Computed values

HSE06 ΔSCF on r2SCAN+rVV10 geometries gives a C atom (in C6H20HfN3O3Sn; bonded to 3 H and N; one of 6 alike) of the adsorbed product of the step Hf-O-H* + Sn(NMe2)4 → Hf-O-Sn(NMe2)3* + HNMe2 (earlier: HfCl4 binds at O-H and loses Cl as HCl, then H2O replaces the grafted group's Cl with OH, releasing HCl (three times)) on α-cristobalite SiO2(101) with 4.9 single silanols per nm² (coverage 0.61 per nm²) (remark: not checked against measurements; the product may have lower forms) a core-level C 1s binding-energy shift (relative to C bonded to 3 H and N in gaseous Sn(NMe2)4) of 0.46 eV.
RPBE ΔSCF on r2SCAN+rVV10 geometries gives a C atom (bonded to 2 O and C) of intact adsorbed tBuCOOH on O(2×2)/Ru(0001) surface with hcp-site O at 1/4 ML coverage (coverage = 0.99/nm2) (remark: not checked against measurements) a core-level C 1s binding-energy shift (relative to C bonded to 2 O and C in gaseous tBuCOOH, after adding the adsorbate-free surface's work function) of -2.04 eV.
PBEsol ΔSCF on r2SCAN+rVV10 geometries gives a C atom (bonded to 3 F and C; one of 2 alike) of intact adsorbed hexafluoroacetylacetone (enol) on surface-hydroxylated m-HfO2(-111) (2.3 OH_t and 2.3 OH_br per nm²) (coverage = 0.76/nm2) (remark: not checked against measurements; at best metastable, as a reacted form is lower; a bond of the surface opens) a core-level C 1s binding-energy shift (relative to C bonded to 3 F and C in gaseous Hhfac, 1.34, 1.34, 1.34 and 1.52 Å from its heavy neighbours) of -1.60 eV.